formula & symmetry & case & functional & bulk resistivity at room temperature [μΩ cm] \\
\hline
BaPd2Cu3 & No. 191 & lattice parameters set to BaNi2Cu3 values & r2SCAN & 10 \\
PdCuSb2 & P-3m1 & - & PBEsol & 12 \\
YRh2Sn & No. 139 & - & r2SCAN & 17 \\
HfCuNi & I4mm & on the lattice of HfPdNi & PBEsol & 18 \\